Computed values

a-SiO2 slab with 4.1 surface OH per nm², reaction [C2H3O2]* + CoCp2 → C5H5* + [C2H3O2]Co(C5H5) (CoCp2 = bis(cyclopentadienyl)cobalt) at a full inhibitor layer of acetic acid (bound by AcOH + OH* → C2H3O2* + H2O; 3.4 per nm²), less one molecule per cell,, supercell area of 1.45 nm² | r2SCAN+rVV10 (remark: not checked against measurements; a higher saddle may lie on the way; from a constrained structure, not a true saddle; one patch of a glass that a learned potential made; the slab has a lower form) | ETS − E(separated reactants) 1.55 eV | ΔE‡ (from the adsorbed state) 2.16 eV